[rev-vdW-DF2] loss of one O atom from adsorbed O3 to the Ir(111) surface, leaving O2* and O*, at a PF3 precoverage of 2.9 per nm², 1.03 nm² of surface per periodic cell (remark: not checked against measurements; a stray imaginary mode, so a lower structure may lie near; an adsorbed state may be short-lived; it may split as it lands): reaction energy (each species adsorbed separately) = -2.10 eV
[rev-vdW-DF2] decomposition of adsorbed Mo(CH2CHCHCH2)3 to adsorbed Mo(CH2CHCHCH2)2 and adsorbed CH2CHCHCH2 on the Mo(110) surface (remark: this method puts whole depositions too far uphill): reaction energy (each species adsorbed separately) = -0.47 eV
[HSE06-D3(BJ)//r²SCAN+rVV10] Cl/Si0.5Ge0.5(100)-(2×1) at a coverage of one Cl on each dimer atom, etch step (*Ge)GeCl3 + *Si-Cl → *Ge-*Si + GeCl4(g), where the two that stay were already bonded before the step (GeCl4 leaving, with a neighbour's Cl; once the site has reacted with 2 HCl), Ge–Cl = 2.15/2.15/2.16 Å and Ge–Ge = 2.49 Å at the reacting Ge before scission of its 2.49 Å bond, 1.22 nm² supercell (remark: r2SCAN+rVV10 missed its lab check on desorption; includes the strain of a crowded layer; may include the relief of strain in an etched pit; one random arrangement of the alloy): reaction energy (to the separated products) = 2.10 eV
[r²SCAN+rVV10//rev-vdW-DF2] step Al(CH3)3Cl* + Cu* -> Al(CH3)2Cl* + Cu(CH3)* over Al/Cu-terminated θ CuAl2(101) (remark: this method puts whole depositions too far uphill): reaction energy (each species adsorbed separately) = -0.72 eV
[r²SCAN+rVV10//rev-vdW-DF2] Al(acac)(CH3)* → Al(CH3)* + acac* on the Al-terminated Ni2Al3(10-11) surface, acac: acetylacetonate (remark: this method puts whole depositions too far uphill): reaction energy (each species adsorbed separately) = 0.21 eV
[HSE06-D3(BJ)//r²SCAN+rVV10] Si(100)-(2×1), with one OH and one H on each dimer, and every OH on the same side of the row, reaction O-H* + O-Ta(NMe2)4* → (O)2Ta(NMe2)3* + HNMe2 (later ligand exchange; following O-H* + Ta(NMe2)5 → O-Ta(NMe2)4* + HNMe2; the grafted Ta is bonded to one O of the surface), 1.18 nm² cell (remark: not checked against measurements; may be largely strain): reaction energy (to the separated products) = -0.04 eV, reaction energy (to the adsorbed products, before desorption) = -0.42 eV, desorption energy of the gaseous product = 0.38 eV
[RPBE//rev-vdW-DF2] the reaction SiH2I2* → SiH2I* + I* on Si-terminated NiSi2(111) precovered with 1.7 PF3 per nm², 1.15 nm² cell (remark: not checked against measurements; an adsorbed state may be short-lived): reaction energy (each species adsorbed separately) = -1.22 eV
[RPBE//rev-vdW-DF2] C54-TiSi2(111) surface step SiH2I2(a) → SiHI2(a) + H(a) (Si-terminated, 4.4 CH3CH(CH3)O/nm² preadsorbed), 1.36 nm² of surface per periodic cell (remark: not checked against measurements; the surface itself rearranges; the layer rearranges into a lower form than its reference; an adsorbed state may be short-lived; the layer rearranges into a higher form than its reference, and a lower one may exist; the layer has a lower arrangement that the search missed; the search may have missed a lower arrangement of the layer): reaction energy (each species adsorbed separately) = 2.36 eV
[rev-vdW-DF2] reaction W(C6H6)2* → W(cyclo[CCHCHCHCHCH])(C6H6)* + H* on W(110) (remark: this method puts whole depositions too far uphill; an adsorbate's ring lies on the surface, and has nearly left its metal): reaction energy (each species adsorbed separately) = -4.67 eV
[optB88-vdW//rev-vdW-DF2] the reaction Hdmap* → dmap* + H* on Al/Cu-terminated η2-CuAl(001) (axes b < c < a), Hdmap: 1-dimethylamino-2-propanol, dmap: 1-dimethylamino-2-propoxide (remark: not checked against measurements): reaction energy (each species adsorbed separately) = -1.26 eV
[rev-vdW-DF2] *CHC → *C2 + *H on the Al/Ru-terminated RuAl(110) facet (remark: not checked against measurements): reaction energy (each species adsorbed separately) = 0.30 eV
[optB88-vdW//rev-vdW-DF2] Si2H6(ad) → 2 SiH3(ad) on Si-terminated NbSi2(10-12), precovered with 13.7 Si per nm², 1.53 nm² of surface per periodic cell (remark: not checked against measurements; the layer has a lower arrangement that the search missed): reaction energy (each species adsorbed separately) = -1.07 eV
[RPBE//rev-vdW-DF2] the reaction SiHCl3* → SiHCl2* + Cl* on Ni-terminated δ-Ni2Si(100) (axes b < a < c) precovered with 22.9 Ni per nm², 1.05 nm² cell (remark: not checked against measurements; an adsorbed state may be short-lived; it may split as it lands): reaction energy (each species adsorbed separately) = -1.92 eV
[r²SCAN on r²SCAN+rVV10 geometries] non-crystalline As2Se3, reaction Se-Se + H2O → Se-OH + H-Se of one molecule with one Se-Se bond, one 2.31 Å bond taken as representative, with the attacked Se bonded to 1 Se and 1 As and the leaving Se bonded to 1 Se and 1 As at an angle of 103° to the bond (remark: the same calculation in r2SCAN+rVV10 missed its lab check on reaction energies; a learned potential made the glass): reaction energy (from the free gas and the empty glass, negative if favourable) = 1.22 eV
[rev-vdW-DF2 on r²SCAN+rVV10 geometries] organosilicate glass (SiCOH) with CH3/Si = 1/3 (Si30C10O55H30 model), reaction Si-CH3 + HBr → Si-Br + CH4 of one molecule with one Si-CH3 bond, attack on Si bonded to 3 O and 1 C, cleaving one typical 1.83 Å bond to C that carries 3 H and 1 Si, at 109°, 111° and 112° to that bond (remark: the same calculation in r2SCAN+rVV10 missed its lab check on reaction energies; the glass is a bond-switching model): reaction energy (from the free gas and the empty glass, with the by-product removed to the gas, negative if favourable) = -0.84 eV
[optB88-vdW//rev-vdW-DF2] reaction SiCl* → Cl* + Si* on Ru/Si-terminated CsCl-type RuSi(110) precovered with 14.4 Si per nm², 0.97 nm² of surface per periodic cell (remark: not checked against measurements; the surface itself rearranges; an adsorbed state may be short-lived): reaction energy (each species adsorbed separately) = -0.04 eV
[optB88-vdW//rev-vdW-DF2] splitting of CH3CCCHCCHCH* into CHCHCCHC* + CH3C* on the mixed cobalt/silicon-terminated CoSi2(110) surface (remark: not checked against measurements): reaction energy (each species adsorbed separately) = 0.10 eV
[optB88-vdW//rev-vdW-DF2] the reaction Rh(CH2CHCH2)(CO)* → Rh(CO)* + CH2CHCH2* on Al/Rh-terminated RhAl(110) precovered with 4.9 AlCl per nm², 1.01 nm² cell (remark: this method puts whole depositions too far uphill; an adsorbed state may be short-lived): reaction energy (each species adsorbed separately) = -0.34 eV
[HSE06-D3(BJ)//r²SCAN+rVV10] β-Si3N4(0001) with NH2 and NH coverages of 6.0 and 6.0 nm⁻², etch step (*N)2(*NH)SiCl + HCl(g) + H2O(g) → (*N)(*NH)SiCl2 + *NH + H2O(g) (HCl breaking the Si-N back bond (to *N), with H2O as the proton's relay), computational cell spanning 1.50 nm² in the surface plane (remark: not checked against measurements): reaction energy (from the separated reactants to the separated products) = 1.92 eV, reaction energy (from the separated reactants to the separated products, at the best site found) = 0.78 eV, reaction energy (from the separated reactants to the adsorbed products, before desorption) = 1.45 eV
[r²SCAN+rVV10] a-SiCN:H (21 at.% H, Si46N32C26H28), reaction Si-N + H2 → Si-H + H-N of one molecule with one Si-N bond, typical-bond average, N = 3 (remark: this method missed its lab check on reaction energies; the glass is a bond-switching model; this glass's gap and easiest reactions may be those of defects; many such bonds gave no path; at some sites the attacked bond doesn't fully break): reaction energy (from the free gas and the empty glass, negative if favourable) = 1.36 eV
[rev-vdW-DF2//r²SCAN+rVV10] F-covered bixbyite Y2O3(111) with 3.1 F atoms per nm², ligand transfer F* + TiCl4 → Cl* + TiFCl3, which hands Cl to a top Y atom (originally bonded to 3 O and 3 F), simulation cell with a 1.94 nm² cross-section parallel to the surface (remark: not checked against measurements; the ligand ends on another atom): reaction energy (from the separated reactants to the separated products) = -0.54 eV
[r²SCAN on r²SCAN+rVV10 geometries] non-crystalline SrTiO3, reaction Ti-O + HCl → Ti-Cl + H-O of one molecule with one Ti-O bond, attack on Ti with 5 O ligands, at one bond of length 1.8 Å selected for a low TS, leaving O attached to 2 Ti and 1 Sr at 95° and 143° relative to the bond (remark: the same calculation in r2SCAN+rVV10 missed its lab check on reaction energies; a learned potential made the glass; other bonds change too; the search is unsure in glasses with a metal; the molecule falls apart with no barrier; the attacked bond doesn't fully break): reaction energy (from the free gas and the empty glass, negative if favourable) = -1.03 eV
[optB88-vdW//rev-vdW-DF2] SiH2CH3* scission to SiHCH3* + H* on Si-terminated ZrSi2 (021) (axis convention c < a < b) (remark: not checked against measurements): reaction energy (each species adsorbed separately) = -0.19 eV
[optB88-vdW//rev-vdW-DF2] formation of Al(N(CH3)2)2Cl* and NiCl* from Al(N(CH3)2)2* and NiCl2* on the Al termination of NiAl(100) (remark: this method puts whole depositions too far uphill): reaction energy (each species adsorbed separately) = -0.43 eV
[optB88-vdW//rev-vdW-DF2] bond cleavage in Ta(CH3)2(NH)Cl2* yielding Ta(CH3)2NCl2* + H* on ε-TaN(10-11) terminated by N atoms (remark: this method puts whole depositions too far uphill): reaction energy (each species adsorbed separately) = -0.96 eV
[r²SCAN+rVV10//rev-vdW-DF2] reaction CNH* → CN* + H* on Si-terminated IrSi(011) (axes b < a < c) precovered with 15.3 Si per nm², 1.57 nm² of surface per periodic cell (remark: not checked against measurements; the surface itself rearranges; an adsorbed state may be short-lived; the layer is metastable): reaction energy (each species adsorbed separately) = -0.39 eV
[rev-vdW-DF2] decomposition step of surface-bound cyclic C(CH)CHCHCHCH to cyclic C(C)CHCHCHCH plus adsorbed H on Rh(100) (remark: not checked against measurements): reaction energy (each species adsorbed separately) = -0.06 eV
[rev-vdW-DF2//r²SCAN+rVV10] diamond(001)-2x1, H-covered except at the site, reaction Br* + H* → HBr(g) (recombinative desorption) at the two atoms of one dimer (C-Br and C-H), cell cross-section 1.01 nm² parallel to the surface (remark: not checked against measurements; the surface rearranged as it relaxed): reaction energy (to the separated products) = 3.06 eV
[r²SCAN+rVV10] amorphous Si2N2O surface bearing 1.7 NH2 groups, 3.4 OH groups and 3.4 NH groups per square nanometer, etch step (*NH)2(*O)Si(OH) + H2O(g) → (*NH)2Si(OH)2 + *OH (H2O breaking the Si-O back bond), Si site with initial bond lengths Si-O 1.62, 1.66 Å and Si-N 1.70, 1.73 Å, breaking the 1.66 Å bond, 1.18 nm² cell (remark: not checked against measurements; its edge-sharing tetrahedra may be unusually reactive; one patch of a glass that a learned potential made; one site of one small amorphous model; the surface is metastable, as it has a lower form): reaction energy (from the separated reactants to the product) = -0.52 eV
[r²SCAN+rVV10//rev-vdW-DF2] SiH3CH3(a) → SiH2CH3(a) + H(a) on Si-terminated TaSi2(10-12) predosed to a coverage of 6.5 I atoms/nm², 1.53 nm² of surface per periodic cell (remark: not checked against measurements; the surface itself rearranges; an adsorbed state may be short-lived; the search may have missed a lower arrangement of the layer): reaction energy (each species adsorbed separately) = 0.60 eV
[PBE0-D3(BJ) on r²SCAN+rVV10 geometries] borophosphosilicate glass with three B and two P to 14 Si (modelled as Si28B6P4O75), reaction B-O + HBr → B-Br + H-O of one molecule with one B-O bond, lowest found in a search over such bonds (remark: the same calculation in r2SCAN+rVV10 missed its lab check on reaction energies; the glass is a bond-switching model; the attacked bond doesn't fully break): reaction energy (from the free gas and the empty glass, negative if favourable) = -0.36 eV
[rev-vdW-DF2] the reaction Ti(NH2)Cp2* → TiCp2* + NH2* on N/Ti-terminated TiN(100) (remark: this method puts whole depositions too far uphill): reaction energy (each species adsorbed separately) = 1.34 eV